First-principles data

Calculations on the (10-10) face of wurtzite OZn (t_film = 5.6 Å) with PBE+D3(BJ) yield an E_vac − E_CBM of 4.54 eV. Experiment gives it an electron affinity of 4.6 eV (single crystal, (10-10) face, sputtered and annealed, extrapolated to time zero after annealing, ARUPS).
With r2SCAN meta-GGA, we obtain for the (11-20) face of rhombohedral ordered In0.2Ga0.4Al0.4Sb in No. 160 (t_film = 8.9 Å) an E_vac − E_CBM of 3.92 eV.
Calculations on a neutral tellurium-site vacancy (V_{Te}) (site 5 of 6) in a sheet of Bi2InSbTe6 (20-atom host supercell) with HSE06 hybrid DFT (remark: doubtful) yield an E_vac − E_CBM of 4.53 eV.
Calculations on a sheet of monoclinic ordered PtS0.25Se1.75 in No. 6 (2-layer) with GGA-PBEsol (remark: doubtful) yield an E_vac − E_CBM of 4.53 eV.
With PBEsol+D3(BJ), we obtain for the (001) surface of CaI2 in Pnnm (11.4 Å film) an E_vac − E_CBM of 2.36 eV.
Calculations on the (010) face of orthorhombic AlBN2 in No. 31 (t_film = 20.2 Å) with RPBE yield an E_vac − E_CBM of 4.48 eV.
With GGA-PBE, we obtain for the (11-20) face of trigonal BInP2 in No. 156 (t_film = 7.3 Å) an E_vac − E_CBM of 4.25 eV.
With HSE06@PBE, we obtain for the (100) face of theta-Al2O3 (t_film = 11.5 Å) an E_vac − E_CBM of 2.15 eV. As measured, Al2O3 (amorphous) has an electron affinity of 3 eV.
With PBE0@PBE, we obtain for a sheet of beta-GaSe (1-layer slab) an E_vac − E_CBM of 3.07 eV. Measurements on GaSe (phase not stated) find an electron affinity of 3.35 eV.
With GGA-PBE, we obtain for a sheet of WS2 an E_vac − E_CBM of 3.89 eV.
Calculations on a (110) film of ClCs (approximately 8 Å thick, with Tl on the outermost Cs sites) with r2SCAN meta-GGA yield an E_vac − E_CBM of 3.53 eV.
Calculations on a sheet of As2S3 with HSE06 hybrid DFT yield an E_vac − E_CBM of 3.48 eV.
Calculations on the (11-20) face of trigonal C2HfSi in No. 156 (t_film = 5.0 Å) with HSE06@PBE yield an E_vac − E_CBM of 2.84 eV.
With r2SCAN+rVV10, we obtain for a sheet of monoclinic HfSSe in No. 12 (3-layer) an E_vac − E_CBM of 5.07 eV.
With r2SCAN+D3(BJ), we obtain for the (010) face of M'-O4TaY in No. 13 (t_film = 16.6 Å) an E_vac − E_CBM of 3.22 eV.
Calculations on a sheet of BiSbTe3 with revPBE yield an E_vac − E_CBM of 4.31 eV.